crystal, space group, case, lab value, method, result
hexagonal tungsten carbide, #187, "-3% biaxial strain in the (0001) plane, other dimensions held", -, PBE, lowest ω_opt(Γ) (< 0 if imaginary) 620.0 1/cm
MoSe2 (molybdenum diselenide), -, sheet, -, PBE, lowest ω_opt(Γ) (< 0 if imaginary) 162.2 1/cm
YHF, F-43m, at 12 GPa, -, PBE, lowest ω_opt(Γ) (< 0 if imaginary) 352.9 1/cm
Zn2SeTe, #160, -, -, PBEsol, lowest ω_opt(Γ) (< 0 if imaginary) 45.92 1/cm
MgCuO2, Cm, -, -, MACE-MPA-0 (machine-learned potential), lowest ω_opt(Γ) (< 0 if imaginary) 76.88 1/cm
NaMgHCl2, P2/m, -, -, SevenNet-0+D3(BJ) (machine-learned potential), lowest ω_opt(Γ) (< 0 if imaginary) 41.61 1/cm
ScAlN2, #123, -1% uniaxial strain along [100], -, RPBE, lowest ω_opt(Γ) (< 0 if imaginary) 73.92 1/cm
Li2PdIn, #216, -, -, PBEsol, lowest ω_opt(Γ) (< 0 if imaginary) 144.0 1/cm
TiPdSi2, Pmc21, -, -, PET-MAD-S 1.6 (machine-learned potential), lowest ω_opt(Γ) (< 0 if imaginary) 65.20 1/cm
cubic strontium disilicide, -, -, -, r2SCAN, lowest ω_opt(Γ) (< 0 if imaginary) 66.49 1/cm
Au2NiAg, F-43m, -, -, PET-OMat-S (machine-learned potential), lowest ω_opt(Γ) (< 0 if imaginary) 105.3 1/cm
TiCoCuAl, #47, -, -, MACE-MPA-0 (machine-learned potential), lowest ω_opt(Γ) (< 0 if imaginary) 115.0 1/cm
rock-salt indium nitride, -, -1.5% biaxial strain in the (001) plane, -, PBEsol, lowest ω_opt(Γ) (< 0 if imaginary) 212.0 1/cm
NbS2 (niobium disulfide), -, sheet, -, PBE, lowest ω_opt(Γ) (< 0 if imaginary) 205.4 1/cm
Hf3TiS8, #25, -, -, PBE, lowest ω_opt(Γ) (< 0 if imaginary) 44.47 1/cm
TiSTe, -, "sheet, +2% biaxial strain in its plane", -, PBE, lowest ω_opt(Γ) (< 0 if imaginary) 109.6 1/cm
MgZnNF, #156, -, -, PBE, lowest ω_opt(Γ) (< 0 if imaginary) 112.4 1/cm
SrPbSn2O6, #25, -, -, MACE-MPA-0 (machine-learned potential), lowest ω_opt(Γ) (< 0 if imaginary) 51.19 1/cm
marcasite iron disulfide, -, +0.8% uniaxial strain along [001], -, LDA, lowest ω_opt(Γ) (< 0 if imaginary) 212.2 1/cm
hcp hafnium, -, -0.75% biaxial strain in the (10-10) plane, -, PBEsol, lowest ω_opt(Γ) (< 0 if imaginary) 79.65 1/cm
Pb2Si3Ge5, #119, -, -, PET-MAD-S 1.6 (machine-learned potential), lowest ω_opt(Γ) (< 0 if imaginary) 34.96 1/cm
LuSc2N3, #71, +0.8% uniaxial strain along [001], -, r2SCAN, lowest ω_opt(Γ) (< 0 if imaginary) 173.8 1/cm
MgCdZn2S4, #156, +2% biaxial strain in the (0001) plane, -, PBEsol, lowest ω_opt(Γ) (< 0 if imaginary) 42.39 1/cm
Ta2O5, Pbam, -2% biaxial strain in the (001) plane, "unstrained Ta2O5 (phase not stated): electronic permittivity = 4.84 (from refractive index squared), refractive index = 2.24 (single crystal, at 514.5 nm)", PBEsol, lowest ω_opt(Γ) (< 0 if imaginary) 39.93 1/cm; average ε∞ 4.134; orientationally averaged refractive index in the long-wavelength limit 2.033